Computed values

Rh₂In₃, slab model of the (0001) surface, thickness ~11 Å, Ga replacing the outermost In atoms by r2SCAN meta-GGA => density of states within about 0.2 eV of the Fermi level 0.479 states/eV per atom
B2 YbIr(110) surface, 11.6-Å-thick slab by HSE06 hybrid DFT (remark: doubtful) => density of states within about 0.2 eV of the Fermi level 1.179 states/eV per atom
Au₂SnBi, slab model of the (001) surface, approximately 8 Å in thickness, {10-10}-oriented in the parent hexagonal frame, indium in place of the outermost bismuth by DFT-LDA => density of states within about 0.2 eV of the Fermi level 0.466 states/eV per atom
Y4ScAu5 (P4/mmm), (110) surface, 9.9 Å film by vdW-DF3-opt2 (remark: doubtful) => density of states within about 0.2 eV of the Fermi level 0.946 states/eV per atom
Sc₂ZrIn, slab model of the (100) surface, thickness ≈ 13 Å, indexed as {110} in the underlying tetragonal cell, Ti substituted for the outermost Sc by r2SCAN meta-GGA => density of states within about 0.2 eV of the Fermi level 1.255 states/eV per atom
YCoAl₂, slab model of the (001) surface, thickness ~14 Å, Ga replacing the outermost Al atoms by r2SCAN meta-GGA => density of states within about 0.2 eV of the Fermi level 0.611 states/eV per atom
Ni₂SnTe₂ (P6₃/mmc), ultrathin sheet, layer count 1 by TM => density of states within about 0.2 eV of the Fermi level 0.523 states/eV per atom
La₂AuCu (Pmn2₁) by HSE12 => density of states within about 0.2 eV of the Fermi level 0.430 states/eV per atom
LaY₄(0001) surface (R3̄m), 14.4-Å-thick slab by DFT (PBEsol) => density of states within about 0.2 eV of the Fermi level 1.699 states/eV per atom
NiPt, slab model of the (001) surface, thickness ~8 Å, Ru replacing the outermost Ni atoms by HSE06 hybrid DFT (remark: doubtful: the cells may be in different spin or electronic states, so their differences needn't come from the stated change) => density of states within about 0.2 eV of the Fermi level 0.509 states/eV per atom, spin polarisation near the Fermi level -42.48 %, largest spin moment on one atom 2.285 μB
Zr₃Pd₅(110) surface (P4/mmm), 7.3-Å-thick slab by HSE06 hybrid DFT => density of states within about 0.2 eV of the Fermi level 0.458 states/eV per atom
Mg2LaPt (Cmcm) by r2SCAN meta-GGA => density of states within about 0.2 eV of the Fermi level 0.518 states/eV per atom
BaPdZn₂(001) surface (Cmcm), 15.1-Å-thick slab by DFT-LDA => density of states within about 0.2 eV of the Fermi level 0.523 states/eV per atom
ScAuIn (P6₃/mmc) by HSE06 hybrid DFT => density of states within about 0.2 eV of the Fermi level 0.403 states/eV per atom
MnPdTe₂ (R3m), ultrathin sheet, 3 layers thick by HSE06 hybrid DFT => density of states within about 0.2 eV of the Fermi level 0.359 states/eV per atom, spin polarisation near the Fermi level 24.62 %, largest spin moment on one atom 4.351 μB
SmScSi (I4/mmm) by r2SCAN meta-GGA => density of states within about 0.2 eV of the Fermi level 1.495 states/eV per atom, spin polarisation near the Fermi level 85.86 %, largest spin moment on one atom 5.379 μB
Pd4Cu (I4/mmm), (110) surface, 7.7 Å film by BEEF-vdW => density of states within about 0.2 eV of the Fermi level 1.590 states/eV per atom
Sc₃Pd₂In₃ (P6̄2m) by optB88-vdW => density of states within about 0.2 eV of the Fermi level 0.628 states/eV per atom
Ba₃In₄Ge₂(010) surface (C2/m), 4.8-Å-thick slab by DFT (PBEsol) => density of states within about 0.2 eV of the Fermi level 0.891 states/eV per atom
CoPtNi₂Al₄(110) surface (P4mm), 6.1-Å-thick slab by r2SCAN meta-GGA => density of states within about 0.2 eV of the Fermi level 0.388 states/eV per atom, spin polarisation near the Fermi level 0.10 %, largest spin moment on one atom 1.224 μB
Ag7Cu2 (R-3), (10-11) surface, 8.3 Å film by r²SCAN+rVV10 => density of states within about 0.2 eV of the Fermi level 0.275 states/eV per atom
LaZn₃Si(100) surface (I4mm), 6.2-Å-thick slab by vdW-DF2 => density of states within about 0.2 eV of the Fermi level 0.505 states/eV per atom
Mg₃TiRh₄(101̄0) surface (R3̄m), 6.3-Å-thick slab by HSE06 hybrid DFT => density of states within about 0.2 eV of the Fermi level 0.372 states/eV per atom
Sc8Ta (I4/mmm) by r²SCAN+SOC => density of states within about 0.2 eV of the Fermi level 1.384 states/eV per atom
TaRh₂Al(100) surface (I4/mmm), 4.0-Å-thick slab by r2SCAN meta-GGA => density of states within about 0.2 eV of the Fermi level 1.147 states/eV per atom
Ti2AlC (R3m), (11-20) surface, 4.5 Å film by DFT (PBEsol) => density of states within about 0.2 eV of the Fermi level 0.922 states/eV per atom
lacunar spinel Ti₄GaS₈(001) surface, 9.8-Å-thick slab by r2SCAN meta-GGA => density of states within about 0.2 eV of the Fermi level 0.488 states/eV per atom
Hf₃TaMn₄(110) surface (P4/mmm), 8.7-Å-thick slab by DFT (PBEsol) => density of states within about 0.2 eV of the Fermi level 1.099 states/eV per atom, spin polarisation near the Fermi level -52.95 %, largest spin moment on one atom 2.296 μB
Y₂RhPd(110) surface (Fm3̄m), 7.3-Å-thick slab by r2SCAN meta-GGA (remark: doubtful) => density of states within about 0.2 eV of the Fermi level 0.708 states/eV per atom
CaLa4Zn5 (P4/mmm), (110) surface, 7.8 Å film by r2SCAN meta-GGA => density of states within about 0.2 eV of the Fermi level 0.857 states/eV per atom
EuRhSi₃(100) surface (I4mm), 4.2-Å-thick slab by r2SCAN meta-GGA => density of states within about 0.2 eV of the Fermi level 0.915 states/eV per atom, spin polarisation near the Fermi level 61.11 %, largest spin moment on one atom 6.457 μB
LaCuAuGe₂ (I4̄m2) by r²SCAN+rVV10+SOC => density of states within about 0.2 eV of the Fermi level 0.255 states/eV per atom